DFT results

With CCSD(T) with measured sublimation enthalpies, we obtain for the reaction Rh(EtCp)(cod)(g) + 15 O2(g) → Rh(s) + 15 CO2(g) + 21/2 H2(g) (cod: 1,5-cyclooctadiene) a reaction enthalpy at 298 K of -62.88 eV.